Simulation summary

When the intermediate in the aqueous cleavage of the Si-H bond of Si(SiH3)F2-H (a cluster model of silicon) by HF with H3O⁺ (3 further explicit waters, etchant at 1 mol/L, its parts already together, associative path; at this point: adduct) is calculated with ωB97M-V/SMD//B3LYP-D4, the Si(central)–H(leaving) Wiberg index is 0.87, the intrinsic atomic orbital partial charge on the central silicon atom is 1.35 e and the leaving-hydrogen IAO charge is -0.21 e.

We ran ωB97M-V/SMD//B3LYP-D4 on the second transition state in the aqueous oxidation of the Si-H bond of SiH2(SiH3)-H (a cluster model of silicon) by H2O2 with HF (3 further explicit waters, etchant at 1 mol/L, its parts already together, multistep oxidation; at this point: H-O forms, Si-H breaks, O-O breaks and H transfer) and found that its Si(central)–H(leaving) Wiberg index is 0.65, its intrinsic atomic orbital partial charge on the central silicon atom is 0.65 e and its leaving-hydrogen IAO charge is -0.27 e.